First-principles data

a PdRb₂O₂(010) slab (Cmc2₁, orthorhombic) (22.3 Å film) was studied in HSE06, where its calculated direct gap Eg,dir equals 1.326 eV.